Relaxed structures from a DFT study of these cases, among others:
- a bilayer of GaSe-type Ga2SeTe (Se-Ga-Ga-Te from the bottom) in AbbA BaaB stacking; sites lettered from the bottom, anions in capitals
- a bilayer of GaSe-type Ga2SeTe (Se-Ga-Ga-Te from the bottom) in AbbA CbbC stacking; sites lettered from the bottom, anions in capitals
- a bilayer of GaSe-type Ga2SeTe (Se-Ga-Ga-Te from the bottom) midway between AbbA BaaB and AbbA CbbC stacking; sites lettered from the bottom, anions in capitals
- a bilayer of GaSe-type Ga2SeTe (Se-Ga-Ga-Te from the bottom) in AbbA AccA stacking; sites lettered from the bottom, anions in capitals
- a bilayer of GaSe-type Ga2SeTe (Se-Ga-Ga-Te from the bottom) sliding from AbbA BaaB to AbbA CbbC stacking; sites lettered from the bottom, anions in capitals
- a bilayer of GaSe-type Ga2SeTe (Se-Ga-Ga-Te from the bottom) with its upper layer shifted 1/6 of the cell's long diagonal from AbbA AccA stacking; sites lettered from the bottom, anions in capitals
- a bilayer of GaSe-type Ga2SeTe (Se-Ga-Ga-Te from the bottom) with its upper layer shifted 5/12 of the cell's long diagonal from AbbA AccA stacking; sites lettered from the bottom, anions in capitals
- a bilayer of GaSe-type Ga2SeTe (Se-Ga-Ga-Te from the bottom) with its upper layer shifted 7/12 of the cell's long diagonal from AbbA AccA stacking; sites lettered from the bottom, anions in capitals

They can include metastable forms, forms that only their symmetry keeps from distorting, and reference structures, such as a clean host or a free molecule. Many lattices were held, and may come from another functional.

A free-standing sheet (4 Ga, 2 Se and 2 Te atoms), relaxed in r2SCAN+rVV10:
8
Lattice="3.39 -1.9572 0 3.39 1.9572 0 0 0 27" pbc="T T F"
Se 0 0 6.582
Ga 2.26 0 7.672
Ga 2.26 0 10.101
Te 0 0 11.433
Se 0 0 15.569
Ga 4.52 0 16.66
Ga 4.52 0 19.089
Te 0 0 20.418

A free-standing sheet (4 Ga, 2 Se and 2 Te atoms), relaxed in r2SCAN+rVV10 with the layers' lateral shift held:
8
Lattice="3.39 -1.9572 0 3.39 1.9572 0 0 0 27" pbc="T T F"
Se 0.015 0 6.74
Ga 2.275 0 7.83
Ga 2.247 0 10.259
Te 6.763 0 11.589
Se 1.148 0 15.412
Ga 5.664 0 16.503
Ga 5.634 0 18.931
Te 1.114 0 20.261

A free-standing sheet (4 Ga, 2 Se and 2 Te atoms), relaxed in r2SCAN+rVV10:
8
Lattice="3.39 -1.9572 0 3.39 1.9572 0 0 0 27" pbc="T T F"
Se 0 0 6.926
Ga 2.26 0 8.015
Ga 2.26 0 10.445
Te 0 0 11.775
Se 2.26 0 15.225
Ga 0 0 16.317
Ga 0 0 18.746
Te 2.26 0 20.075

A free-standing sheet (4 Ga, 2 Se and 2 Te atoms), relaxed in r2SCAN+rVV10 with the layers' lateral shift held:
8
Lattice="3.39 -1.9572 0 3.39 1.9572 0 0 0 27" pbc="T T F"
Se 6.771 0 6.896
Ga 2.25 0 7.986
Ga 2.269 0 10.415
Te 0.009 0 11.745
Se 2.816 0 15.255
Ga 0.555 0 16.347
Ga 0.575 0 18.775
Te 2.834 0 20.105

A free-standing sheet (4 Ga, 2 Se and 2 Te atoms), relaxed in r2SCAN+rVV10 with the layers' lateral shift held:
8
Lattice="3.39 -1.9572 0 3.39 1.9572 0 0 0 27" pbc="T T F"
Se 6.777 0 6.876
Ga 2.256 0 7.965
Ga 2.264 0 10.395
Te 0.002 0 11.725
Se 3.386 0 15.276
Ga 1.123 0 16.367
Ga 1.136 0 18.796
Te 3.395 0 20.125

A free-standing sheet (4 Ga, 2 Se and 2 Te atoms), relaxed in r2SCAN+rVV10 with the layers' lateral shift held:
8
Lattice="3.39 -1.9572 0 3.39 1.9572 0 0 0 27" pbc="T T F"
Se 0.006 0 6.907
Ga 2.266 0 7.997
Ga 2.255 0 10.426
Te 6.773 0 11.756
Se 3.962 0 15.244
Ga 1.697 0 16.335
Ga 1.691 0 18.764
Te 3.951 0 20.093

A free-standing sheet (4 Ga, 2 Se and 2 Te atoms), relaxed in r2SCAN+rVV10:
8
Lattice="3.39 -1.9572 0 3.39 1.9572 0 0 0 27" pbc="T T F"
Se 0 0 6.951
Ga 2.26 0 8.041
Ga 2.26 0 10.47
Te 0 0 11.799
Se 4.52 0 15.201
Ga 2.26 0 16.291
Ga 2.26 0 18.72
Te 4.52 0 20.05

A free-standing sheet (4 Ga, 2 Se and 2 Te atoms), relaxed in r2SCAN+rVV10 with the layers' lateral shift held:
8
Lattice="3.39 -1.9572 0 3.39 1.9572 0 0 0 27" pbc="T T F"
Se 6.766 0 6.738
Ga 2.245 0 7.828
Ga 2.272 0 10.257
Te 0.017 0 11.588
Se 5.633 0 15.413
Ga 3.379 0 16.504
Ga 3.404 0 18.933
Te 5.664 0 20.262

A free-standing sheet (4 Ga, 2 Se and 2 Te atoms), relaxed in rev-vdW-DF2:
8
Lattice="3.4169 -1.9727 0 3.4169 1.9727 0 0 0 28" pbc="T T F"
Se 0 0 7.075
Ga 2.278 0 8.186
Ga 2.278 0 10.637
Te 0 0 11.987
Se 0 0 16.013
Ga 4.556 0 17.128
Ga 4.556 0 19.578
Te 0 0 20.925

A free-standing sheet (4 Ga, 2 Se and 2 Te atoms), relaxed in rev-vdW-DF2 with the layers' lateral shift held:
8
Lattice="3.4169 -1.9727 0 3.4169 1.9727 0 0 0 28" pbc="T T F"
Se 0.014 0 7.223
Ga 2.291 0 8.333
Ga 2.267 0 10.784
Te 6.818 0 12.134
Se 1.155 0 15.866
Ga 5.706 0 16.981
Ga 5.682 0 19.431
Te 1.125 0 20.778

A free-standing sheet (4 Ga, 2 Se and 2 Te atoms), relaxed in rev-vdW-DF2:
8
Lattice="3.4169 -1.9727 0 3.4169 1.9727 0 0 0 28" pbc="T T F"
Se 0 0 7.412
Ga 2.278 0 8.522
Ga 2.278 0 10.973
Te 0 0 12.322
Se 2.278 0 15.676
Ga 0 0 16.792
Ga 0 0 19.243
Te 2.278 0 20.59

A free-standing sheet (4 Ga, 2 Se and 2 Te atoms), relaxed in rev-vdW-DF2 with the layers' lateral shift held:
8
Lattice="3.4169 -1.9727 0 3.4169 1.9727 0 0 0 28" pbc="T T F"
Se 6.827 0 7.384
Ga 2.271 0 8.494
Ga 2.284 0 10.945
Te 0.007 0 12.294
Se 2.84 0 15.704
Ga 0.562 0 16.82
Ga 0.577 0 19.27
Te 2.855 0 20.618

A free-standing sheet (4 Ga, 2 Se and 2 Te atoms), relaxed in rev-vdW-DF2 with the layers' lateral shift held:
8
Lattice="3.4169 -1.9727 0 3.4169 1.9727 0 0 0 28" pbc="T T F"
Se 6.833 0 7.369
Ga 2.277 0 8.479
Ga 2.28 0 10.93
Te 0 0 12.279
Se 3.416 0 15.719
Ga 1.134 0 16.834
Ga 1.142 0 19.285
Te 3.419 0 20.632

A free-standing sheet (4 Ga, 2 Se and 2 Te atoms), relaxed in rev-vdW-DF2 with the layers' lateral shift held:
8
Lattice="3.4169 -1.9727 0 3.4169 1.9727 0 0 0 28" pbc="T T F"
Se 0.006 0 7.414
Ga 2.284 0 8.523
Ga 2.274 0 10.975
Te 6.825 0 12.323
Se 3.994 0 15.675
Ga 1.71 0 16.79
Ga 1.704 0 19.241
Te 3.982 0 20.588

A free-standing sheet (4 Ga, 2 Se and 2 Te atoms), relaxed in rev-vdW-DF2:
8
Lattice="3.4169 -1.9727 0 3.4169 1.9727 0 0 0 28" pbc="T T F"
Se 0 0 7.461
Ga 2.278 0 8.571
Ga 2.278 0 11.022
Te 0 0 12.37
Se 4.556 0 15.628
Ga 2.278 0 16.743
Ga 2.278 0 19.193
Te 4.556 0 20.541

A free-standing sheet (4 Ga, 2 Se and 2 Te atoms), relaxed in rev-vdW-DF2 with the layers' lateral shift held:
8
Lattice="3.4169 -1.9727 0 3.4169 1.9727 0 0 0 28" pbc="T T F"
Se 6.821 0 7.224
Ga 2.265 0 8.335
Ga 2.288 0 10.786
Te 0.016 0 12.135
Se 5.68 0 15.864
Ga 3.408 0 16.979
Ga 3.428 0 19.429
Te 5.707 0 20.776

A free-standing sheet (4 Ga, 2 Se and 2 Te atoms), relaxed in optB86b-vdW:
8
Lattice="3.4078 -1.9675 0 3.4078 1.9675 0 0 0 28" pbc="T T F"
Se 0 0 7.082
Ga 2.272 0 8.195
Ga 2.272 0 10.641
Te 0 0 11.994
Se 0 0 16.007
Ga 4.544 0 17.123
Ga 4.544 0 19.568
Te 0 0 20.918

A free-standing sheet (4 Ga, 2 Se and 2 Te atoms), relaxed in optB86b-vdW with the layers' lateral shift held:
8
Lattice="3.4078 -1.9675 0 3.4078 1.9675 0 0 0 28" pbc="T T F"
Se 0.014 0 7.226
Ga 2.286 0 8.339
Ga 2.26 0 10.784
Te 6.799 0 12.137
Se 1.152 0 15.863
Ga 5.692 0 16.98
Ga 5.666 0 19.425
Te 1.121 0 20.775

A free-standing sheet (4 Ga, 2 Se and 2 Te atoms), relaxed in optB86b-vdW:
8
Lattice="3.4078 -1.9675 0 3.4078 1.9675 0 0 0 28" pbc="T T F"
Se 0 0 7.414
Ga 2.272 0 8.527
Ga 2.272 0 10.973
Te 0 0 12.325
Se 2.272 0 15.673
Ga 0 0 16.791
Ga 0 0 19.237
Te 2.272 0 20.587

A free-standing sheet (4 Ga, 2 Se and 2 Te atoms), relaxed in optB86b-vdW with the layers' lateral shift held:
8
Lattice="3.4078 -1.9675 0 3.4078 1.9675 0 0 0 28" pbc="T T F"
Se 6.809 0 7.386
Ga 2.265 0 8.499
Ga 2.278 0 10.945
Te 0.007 0 12.297
Se 2.832 0 15.702
Ga 0.561 0 16.82
Ga 0.575 0 19.265
Te 2.847 0 20.615

A free-standing sheet (4 Ga, 2 Se and 2 Te atoms), relaxed in optB86b-vdW with the layers' lateral shift held:
8
Lattice="3.4078 -1.9675 0 3.4078 1.9675 0 0 0 28" pbc="T T F"
Se 6.815 0 7.371
Ga 2.271 0 8.484
Ga 2.274 0 10.93
Te 0 0 12.282
Se 3.407 0 15.717
Ga 1.131 0 16.834
Ga 1.139 0 19.28
Te 3.41 0 20.63

A free-standing sheet (4 Ga, 2 Se and 2 Te atoms), relaxed in optB86b-vdW with the layers' lateral shift held:
8
Lattice="3.4078 -1.9675 0 3.4078 1.9675 0 0 0 28" pbc="T T F"
Se 0.006 0 7.413
Ga 2.278 0 8.526
Ga 2.268 0 10.972
Te 6.807 0 12.323
Se 3.983 0 15.676
Ga 1.705 0 16.793
Ga 1.7 0 19.238
Te 3.971 0 20.588

A free-standing sheet (4 Ga, 2 Se and 2 Te atoms), relaxed in optB86b-vdW:
8
Lattice="3.4078 -1.9675 0 3.4078 1.9675 0 0 0 28" pbc="T T F"
Se 0 0 7.46
Ga 2.272 0 8.572
Ga 2.272 0 11.018
Te 0 0 12.368
Se 4.544 0 15.629
Ga 2.272 0 16.747
Ga 2.272 0 19.192
Te 4.544 0 20.542

A free-standing sheet (4 Ga, 2 Se and 2 Te atoms), relaxed in optB86b-vdW with the layers' lateral shift held:
8
Lattice="3.4078 -1.9675 0 3.4078 1.9675 0 0 0 28" pbc="T T F"
Se 6.802 0 7.228
Ga 2.259 0 8.341
Ga 2.282 0 10.787
Te 0.016 0 12.14
Se 5.664 0 15.86
Ga 3.398 0 16.977
Ga 3.42 0 19.422
Te 5.693 0 20.772

A free-standing sheet (4 Ga, 2 Se and 2 Te atoms), relaxed in LDA:
8
Lattice="3.3475 -1.9327 0 3.3475 1.9327 0 0 0 27" pbc="T T F"
Se 0 0 6.679
Ga 2.232 0 7.772
Ga 2.232 0 10.173
Te 0 0 11.507
Se 0 0 15.493
Ga 4.463 0 16.59
Ga 4.463 0 18.991
Te 0 0 20.321

A free-standing sheet (4 Ga, 2 Se and 2 Te atoms), relaxed in LDA with the layers' lateral shift held:
8
Lattice="3.3475 -1.9327 0 3.3475 1.9327 0 0 0 27" pbc="T T F"
Se 0.01 0 6.835
Ga 2.242 0 7.928
Ga 2.223 0 10.329
Te 6.683 0 11.663
Se 1.128 0 15.337
Ga 5.587 0 16.434
Ga 5.569 0 18.835
Te 1.106 0 20.165

A free-standing sheet (4 Ga, 2 Se and 2 Te atoms), relaxed in LDA:
8
Lattice="3.3475 -1.9327 0 3.3475 1.9327 0 0 0 27" pbc="T T F"
Se 0 0 7.056
Ga 2.232 0 8.148
Ga 2.232 0 10.55
Te 0 0 11.883
Se 2.232 0 15.114
Ga 0 0 16.214
Ga 0 0 18.615
Te 2.232 0 19.946

A free-standing sheet (4 Ga, 2 Se and 2 Te atoms), relaxed in LDA with the layers' lateral shift held:
8
Lattice="3.3475 -1.9327 0 3.3475 1.9327 0 0 0 27" pbc="T T F"
Se 6.689 0 7.022
Ga 2.226 0 8.114
Ga 2.238 0 10.516
Te 0.006 0 11.849
Se 2.782 0 15.149
Ga 0.55 0 16.248
Ga 0.565 0 18.649
Te 2.797 0 19.98

A free-standing sheet (4 Ga, 2 Se and 2 Te atoms), relaxed in LDA with the layers' lateral shift held:
8
Lattice="3.3475 -1.9327 0 3.3475 1.9327 0 0 0 27" pbc="T T F"
Se 6.694 0 7.003
Ga 2.23 0 8.096
Ga 2.234 0 10.498
Te 0 0 11.831
Se 3.345 0 15.167
Ga 1.11 0 16.267
Ga 1.12 0 18.667
Te 3.351 0 19.998

A free-standing sheet (4 Ga, 2 Se and 2 Te atoms), relaxed in LDA with the layers' lateral shift held:
8
Lattice="3.3475 -1.9327 0 3.3475 1.9327 0 0 0 27" pbc="T T F"
Se 0.006 0 7.051
Ga 2.237 0 8.143
Ga 2.228 0 10.545
Te 6.687 0 11.878
Se 3.911 0 15.12
Ga 1.674 0 16.219
Ga 1.671 0 18.62
Te 3.902 0 19.951

A free-standing sheet (4 Ga, 2 Se and 2 Te atoms), relaxed in LDA:
8
Lattice="3.3475 -1.9327 0 3.3475 1.9327 0 0 0 27" pbc="T T F"
Se 0 0 7.107
Ga 2.232 0 8.199
Ga 2.232 0 10.601
Te 0 0 11.933
Se 4.463 0 15.064
Ga 2.232 0 16.164
Ga 2.232 0 18.565
Te 4.463 0 19.896

A free-standing sheet (4 Ga, 2 Se and 2 Te atoms), relaxed in LDA with the layers' lateral shift held:
8
Lattice="3.3475 -1.9327 0 3.3475 1.9327 0 0 0 27" pbc="T T F"
Se 6.686 0 6.834
Ga 2.223 0 7.927
Ga 2.238 0 10.328
Te 0.011 0 11.662
Se 5.569 0 15.338
Ga 3.343 0 16.436
Ga 3.355 0 18.836
Te 5.587 0 20.167

A free-standing sheet (4 Ga, 2 Se and 2 Te atoms), relaxed in r2SCAN+rVV10 with the layers' lateral shift held:
8
Lattice="3.39 -1.9572 0 3.39 1.9572 0 0 0 27" pbc="T T F"
Se 3.389 1.94 6.814
Ga 2.259 -0.018 7.904
Ga 2.262 0.015 10.333
Te 3.39 -1.937 11.664
Se 3.388 0.475 15.336
Ga 1.126 0.481 16.428
Ga 1.133 0.5 18.857
Te 3.393 0.501 20.186
